Q: What does PBE0@PBE give for the (010) face of CdZnF4 (Cmmm) (14.0 Å thin film)?
A: The theoretical band gap is 5.98 eV.

Task: estimate the r2SCAN result for Ga-site Ni in AlGa3P4 (P-43m) (on 1 of 12 sublattice sites).
Answer: substitution energy 1.88 eV

Q: What does PBEsol give for the (100) surface of θ-Al2O3 (C2/m) (5.7 Å film)?
A: The ionization potential is 7.03 eV.

Q: What does LAK give for the (11-20) face of Al2AsP (P3m1) (11.9 Å thin film) (remark: doubtful: it includes the strain energy of another functional's geometry)?
A: The surface energy is 0.87 J/m².